* tetragonal HgMgTe2 [P-4m2, No. 115]: r²SCAN+rVV10 and r²SCAN (remark: signs depend on the cell's orientation) piezoelectric charge coefficient d15 -5.0 pC/N, piezoelectric charge coefficient d31 -4.2 pC/N
* trigonal MoWSeS3 [P3m1, No. 156]: r²SCAN+rVV10 and r²SCAN (remark: signs depend on the cell's orientation) piezoelectric charge coefficient d15 -0.1 pC/N, piezoelectric charge coefficient d22 0.0 pC/N, piezoelectric charge coefficient d31 0.0 pC/N, piezoelectric charge coefficient d33 -0.1 pC/N
* orthorhombic Y3Gd5O12 [I212121, No. 24]: r²SCAN and HSE06 (remark: signs depend on the cell's orientation) piezoelectric charge coefficient d14 0.1 pC/N, piezoelectric charge coefficient d25 0.0 pC/N, piezoelectric charge coefficient d36 0.0 pC/N
* cubic Cs2Ba2C3O9 [I213, No. 199]: r2SCAN (remark: signs depend on the cell's orientation) piezoelectric charge coefficient d14 1.3 pC/N